Computed values

| compound | symmetry | case | method | remark | surface formation energy [J/m^2] |
|---|---|---|---|---|---|
| Pd8GaTe2 | No. 2 | (100)-oriented surface, 8.1 Å film | PET-OMAD-S (machine-learned potential) | doubtful: the cells may differ in a second way, such as a distortion that only some of them made, so their differences needn't come from the stated change | 1.13 |
| MgC2 | P42/mnm | (110) surface, 5.5 Å film | r²SCAN+rVV10 | - | 0.91 |
| CdZnO2 | Pna21 | (010) surface, 13.7 Å film | PBEsol | - | 0.92 |
| Pd3Al | No. 140 | (101)-oriented surface, 6.7 Å film | HSE06 | doubtful: it includes the strain energy of another functional's geometry | 1.42 |
| AgCu2 | No. 139 | (110)-oriented surface, 9.6 Å film | PBEsol | - | 1.42 |
| TiNbMo | No. 156 | (11-20)-oriented surface, 4.5 Å film | HSE06 | doubtful: it includes the strain energy of another functional's geometry | 2.45 |
| Zr2NbIn | No. 123 | (110)-oriented surface, 12.4 Å film | optB86b-vdW | doubtful: it includes the strain energy of another functional's geometry | 1.82 |
| Ti2CoZn | No. 123 | (110)-oriented surface, 6.3 Å film | r²SCAN+rVV10 | - | 1.98 |
| Sc5Si3 | No. 140 | (101)-oriented surface, 4.8 Å film | PBEsol | - | 1.46 |
| Ti8N3O2 | No. 12 | (110)-oriented surface, 15.1 Å film | vdW-DF2 | doubtful: it includes the strain energy of another functional's geometry | 1.69 |
| CaAg3Ga3 | No. 11 | (001)-oriented surface, 8.9 Å film | vdW-DF-C09 | doubtful: it includes the strain energy of another functional's geometry | 1.18 |
| Mo2CrRuN4 | P3m1 | (11-20) surface, 4.2 Å film | r2SCAN | - | 2.25 |
| BeZn4S3Te2 | No. 160 | (11-20)-oriented surface, 3.9 Å film | PET-OMat-S (machine-learned potential) | - | 0.09 |
| YAu2 | I4/mmm | (001) surface, 4.5 Å film | PBEsol | - | 1.29 |
| Pb7S2Se2Te3 | No. 2 | (100)-oriented surface, 8.9 Å film | HISS+SOC | doubtful: it includes the strain energy of another functional's geometry | 0.28 |
| Mg5Rh6Cu | Immm | (001) surface, 19.4 Å film | r2SCAN | - | 1.72 |
| B2 ScZn | No. 221 | (110)-oriented surface, 9.3 Å film | PBEsol | - | 1.48 |
| LaYS2 | No. 166 | (11-20)-oriented surface, 5.9 Å film | MS-PBEl | doubtful: it includes the strain energy of another functional's geometry | 0.93 |
| α-La2WO6 | - | (100)-oriented surface, 11.0 Å film | r2SCAN | - | 1.03 |
| GaAl2P3 | No. 157 | (10-10)-oriented surface, 11.6 Å film | HSE06 | - | 0.82 |
| Y2RhGa3 | No. 194 | (10-10)-oriented surface, 4.7 Å film | HSE06 | doubtful: it includes the strain energy of another functional's geometry | 1.19 |
| CeAu4Zn2 | No. 139 | (100)-oriented surface, 10.4 Å film | MACE-MPA-0 (machine-learned potential) | - | 1.00 |
| Sc2InN3 | No. 59 | (001)-oriented surface, 9.6 Å film | PBEsol | - | 1.85 |
| Fe2Pd8Ag | C2/m | (100) surface, 13.2 Å film | r2SCAN | - | 1.90 |